Calculations on La2SnSi in Amm2 with r2SCAN meta-GGA yield a minimum Si–Si interatomic distance of 2.52 Å, a minimum Sn–Sn interatomic distance of 2.87 Å, a first-neighbor distance r(La–Si) of 3.15 Å and a first-neighbor distance r(La–Sn) of 3.23 Å. Calculations on V3W2 in C2/m with r2SCAN meta-GGA yield a product of resistivity and electron mean free path along the least favourable axis of 7.51 ×10⁻¹⁶ Ω m². With r²SCAN+U, we obtain for K2TlMoF6 in P21/c a calculated smallest direct band-gap energy Eg,dir of 3.84 eV and a calculated band gap with SOC of 3.32 eV. With r2SCAN meta-GGA, we obtain for Zr6RhGe2 in P-62m an ε″ (interband, 0.5 eV) of 81, an ε″ (interband, 0.75 eV) of 43, an ε″ (interband, 1 eV) of 32, an ε″ (interband, 1.25 eV) of 30, an ε″ (interband, 1.5 eV) of 28 and an ε″ (interband, 2 eV) of 18.